LaIrP (lanthanum iridium phosphide) (space group P2$_{1}$3); r²SCAN; density 9.58 g cm⁻³; energy above the convex hull of competing phases -42 meV per atom; E$_{coh}$ 6.17 eV atom⁻¹; density of states at the Fermi energy 0.43 per eV per atom
K-Ba-Au compound KBa$_{4}$Au$_{5}$ (space group Cmcm); GGA-PBE; density 7.64 g cm⁻³; E$_{coh}$ 3.03 eV atom⁻¹; density of states at the Fermi energy 0.68 per eV per atom
Y-Ta-Ru compound YTa$_{5}$Ru$_{4}$ (space group P4/mmm), treated as non-magnetic; r²SCAN; density 13.54 g cm⁻³; E$_{coh}$ 7.29 eV atom⁻¹; density of states at the Fermi energy 0.83 per eV per atom
KYTh$_{3}$As$_{5}$ (potassium yttrium thorium arsenide) (space group R3m); r²SCAN; density 6.93 g cm⁻³; energy above the convex hull of competing phases 4 meV per atom; E$_{coh}$ 5.19 eV atom⁻¹; density of states at the Fermi energy 0.20 per eV per atom
LuRu (space group Pm-3m); r2SCAN+rVV10; density 12.79 g cm⁻³; E$_{coh}$ 6.09 eV atom⁻¹; density of states at the Fermi energy 0.78 per eV per atom
RbTlO$_{2}$ (rubidium thallium oxide) (space group P6$_{3}$/mmc); r2SCAN+rVV10; density 8.10 g cm⁻³; energy above the convex hull of competing phases -86 meV per atom; E$_{coh}$ 3.42 eV atom⁻¹
TlInBr$_{4}$Cl$_{2}$ (space group C2); r2SCAN+rVV10; density 4.85 g cm⁻³; energy above the convex hull of competing phases 18 meV per atom; E$_{coh}$ 2.62 eV atom⁻¹
Li3Ba4SiP2 (space group Pm); r²SCAN; density 3.41 g cm⁻³; E$_{coh}$ 3.20 eV atom⁻¹
stishovite (SiO2) (space group P42/mnm); r2SCAN+rVV10; density 4.29 g cm⁻³; energy above the convex hull of competing phases 93 meV per atom; E$_{coh}$ 6.47 eV atom⁻¹; vs expt.: density = 4.28 g/cm³ (stishovite, 298 K, crystallographic), cohesive energy = 1809.7 kJ/mol (stishovite, 298 K, enthalpy of atomisation from thermochemical data)
rock salt strontium oxide (space group Fm-3m); r²SCAN; density 5.01 g cm⁻³; E$_{coh}$ 5.29 eV atom⁻¹; vs expt.: density = 5.1 g/cm³ (rock-salt), cohesive energy = 5.2 eV per atom (atomization enthalpy at 298 K, from measured heats, thermochemical cycle)
HgCo2S2 (space group I4/mmm), no spin; GGA-PBE; density 5.68 g cm⁻³; E$_{coh}$ 3.58 eV atom⁻¹; density of states at the Fermi energy 1.32 per eV per atom
NbVO5 (space group Pnma); r2SCAN+rVV10; density 3.24 g cm⁻³; energy above the convex hull of competing phases 19 meV per atom; E$_{coh}$ 6.43 eV atom⁻¹
CaSm2SnC (space group P4/mmm); r²SCAN; density 6.24 g cm⁻³; energy above the convex hull of competing phases 23 meV per atom; density of states at the Fermi energy 0.12 per eV per atom
Sc$_{2}$SeS$_{2}$ (space group C2/m); r2SCAN+D4; density 3.52 g cm⁻³; energy above the convex hull of competing phases 4 meV per atom
Ba-In compound BaIn (space group Pm-3m); r²SCAN; density 5.40 g cm⁻³
Pd11Tl5 (space group P4/mmm); r²SCAN; density 13.29 g cm⁻³; E$_{coh}$ 3.66 eV atom⁻¹; density of states at the Fermi energy 0.469 per eV per atom